{"compound": "YIrGe", "space_group": "Pnma", "system": "(101) surface", "method": "DFT-r2SCAN", "γ_surf [J m-2]": 1.3}